Task: estimate the rMS-RPBEl result for a (010)-oriented PdY$_{2}$Ge surface (Amm2) (11.6 Å film) (remark: doubtful: it includes the strain energy of another functional's geometry).
Answer: surface energy σ 1.3 J m⁻²

Task: estimate the GGA-PBEsol result for a (110)-oriented Al$_{5}$CuIr$_{4}$ surface (P4/mmm) (8.4 Å film).
Answer: surface energy σ 2.0 J m⁻²